r²SCAN run on SrHfO3 (Pnma) finished: r2SCAN-calculated ε_inf = 4.08
r²SCAN run on Zn5TeS4 (I-4m2) finished: r2SCAN-calculated ε_inf = 5.98
r²SCAN run on BaAuO2 (C2/m) finished: r2SCAN-calculated ε_inf = 5.43
r²SCAN run on BaGa2SiSe6 (P1) finished: r2SCAN-calculated ε_inf = 6.05
r²SCAN run on Zn3Al2Te6 (C2) finished: r2SCAN-calculated ε_inf = 7.54
r²SCAN run on Zn3BeS4 (I-42m) finished: r2SCAN-calculated ε_inf = 5.33
r²SCAN run on Cd2TeO5 (C2/c) finished: r2SCAN-calculated ε_inf = 4.30
r²SCAN run on KLuZnTe3 (Cmcm) finished: r2SCAN-calculated ε_inf = 6.40
r²SCAN run on K2WSe4 (Pnma) finished: r2SCAN-calculated ε_inf = 5.02
r²SCAN run on barium zinc oxysulfide (Cmcm) finished: r2SCAN-calculated ε_inf = 4.75
r²SCAN run on SrHf4N6 (Cmcm) finished: r2SCAN-calculated ε_inf = 8.42
r²SCAN run on AlGeTe (R-3m) finished: r2SCAN-calculated ε_inf = 8.97
r²SCAN run on CuHg2BS4 (I-4) finished: r2SCAN-calculated ε_inf = 10.07
r²SCAN run on SrO2 (Immm) finished: r2SCAN-calculated ε_inf = 2.97
r²SCAN run on Ba3SiS5 (Pnma) finished: r2SCAN-calculated ε_inf = 4.79
r²SCAN run on RbBiCdTe3 (Cmcm) finished: r2SCAN-calculated ε_inf = 10.18